Computed values

DFT-PBEsol gives tetragonal Zr4WMn5 (P4/mmm, no. 123) (with the lattice vectors of Ti4WMn5) (remark: doubtful) a net spin moment of 0.1 μB per atom.

MS-PBEl predicts that cubic NiLu2S4 (Fd-3m, no. 227) (remark: not the ground state) has a net spin moment of 0.3 μB per atom.

HLE17 predicts that Fe4Al3 (I4/mmm) has a net spin moment of 1.3 μB per atom.

DFT (r2SCAN) predicts that Sc4Fe2O (I4/mmm) has a net spin moment of 0.3 μB per atom.

DFT (r2SCAN) predicts that orthorhombic CsCrS2 (Immm, no. 71) (AFM, alternating (100) planes) has a net spin moment of 0.0 μB per atom.

AM05 predicts that rhombohedral LiOsCl6 (R-3m, no. 166) (P = 1 GPa) (remark: doubtful: the cells may be in different spin or electronic states, so their differences needn't come from the stated change) has a net spin moment of 0.4 μB per atom.

PBEsol+SOC predicts that orthorhombic Fe7Ni (Pmmm, no. 47) has a net spin moment of 2.3 μB per atom.

DFT (r2SCAN) predicts that tetragonal Ta3Ir4Co (P4/mmm, no. 123) has a net spin moment of 0.4 μB per atom.